{"compound": "methylated amorphous SiO2 (a model of SiOCH), with 2.8 Si-CH3 and 1.4 OH per nm²", "system": "reaction O-H* + GeH4 → O-GeH3* + H2, 1.45 nm² cell, gas at 10 Pa", "method": "transition-state theory on rev-vdW-DF2//r2SCAN+rVV10", "remark": "not checked against measurements; one patch of a glass that a learned potential made; the slab may have a lower form", "250 °C desorption rate constant of the gaseous product, as log10(k/s⁻¹)": 12.4}